{"formula": "tungsten disilicide", "sg": "I4/mmm", "case": "C11b structure, in shear on (011) along [100], other stresses relaxed", "xc": "r2SCAN", "remark": "past the first instability in r2SCAN", "distance between the W-Si neighbours that the load stretches most (at 17.5% shear strain) [Å]": 2.959, "distance between the W-Si neighbours that the load stretches most (at 19.2% shear strain) [Å]": 3.035, "distance between the W-Si neighbours that the load stretches most (at 21% shear strain) [Å]": 3.115}